AcCsSSe(112̄0) surface (space group R3m, No. 160), 4.5 Å film by HSE06 hybrid DFT => surface energy 0.4 J/m^2